Computed values

We ran DFT (PBEsol) on Sc3AlO2 in P63/mmc and found that its ρ_calc is 3.90 g/cm^3, its decomposition energy ΔE_d (compound minus competing phases) is 75 meV/atom and its DOS at the Fermi level is 0.68 per eV per atom.
We ran r2SCAN meta-GGA on Pt3In2 in P63/mmc and found that its ρ_calc is 14.35 g/cm^3, its decomposition energy ΔE_d (compound minus competing phases) is -34 meV/atom, its atomization energy per atom is 4.95 eV atom⁻¹ and its DOS at the Fermi level is 0.14 per eV per atom.